unsupported (100) nanosheet comprising 6 cationic layers of antipolar Pbca-Hf₀.₅Zr₀.₅O₂, Miller indices referred to a 10.0 × 5.2 × 5.1 Å cell, alternating Hf and Zr planes, 2 HF adsorbed per 27 Å² cell on each surface by r²SCAN+rVV10 (remark: the same calculation in HSE06 missed its lab check; sensitive to the arrangement of H; the k-mesh can miss a band edge) => ionisation energy (from the bulk band edge, mean of both faces) 8.05 eV